Computed values

## tetragonal InMgRbF4 (I4mm)
DFT-PBEsol results
CBM effective mass: 0.59 m₀

## tetragonal SnZn2S4 (I-4)
DFT (r2SCAN) results
CBM effective mass: 0.24 m₀

## Rb2MnSnS4 (I-42m)
hybrid DFT (HSE06) results
CBM effective mass: 0.44 m₀

## monoclinic PtTeSe4 (C2/m)
TASK results
CBM effective mass: 0.35 m₀

## hexagonal CuCsTe (P63/mmc)
PBEsol+U results
CBM effective mass: 0.13 m₀

## orthorhombic CdBa2O3 (Immm)
PBEsol+U results
remark: doubtful
CBM effective mass: 0.58 m₀

## cubic BeMg3Se4 (P-43m)
hybrid DFT (HSE06) results
CBM effective mass: 0.21 m₀

## trigonal AgYSe2 (P-3m1)
DFT (LDA) results
CBM effective mass: 0.35 m₀